t-Se, +3% biaxial strain in the (0001) plane, other dimensions held by rVV10 -> hole eff. mass (directional harmonic avg.) 0.368 m_e, E(ε) − E(0) 5.891 meV atom⁻¹, mean in-plane stress (negative in compression) 1.062 GPa [measured: unstrained Se (trigonal, P3121): hole mass 1.4 m_e (density-of-states)]